Calculated properties

α-cristobalite SiO₂(101) with 4.9 Q³ silanols/nm², surface O atom (bonded to Si, and to In of the adsorbate; 0.3 Å below the adsorbate-free surface's top heavy atom) beside reacted InMe2(OiPr) (turned into C5H14InO (with H from the slab, on O)), surface coverage 0.61 nm⁻² / HSE06 ΔSCF on r2SCAN+rVV10 geometries (remark: its lab check passed, but had no case like this; other products may be lower) / core-level O 1s binding energy (from the vacuum level of the adsorbate-free surface, calibrated to one measured line): 535.76 eV / core-level O 1s binding-energy shift (relative to the substrate's own line): -2.20 eV